Computed values

- HgCd2ZnSe4 in I-42m, temperature: 400: r²SCAN+rVV10 lattice thermal conductivity along the c axis at 400 K (BTE, r2SCAN) 1.00 W/m-K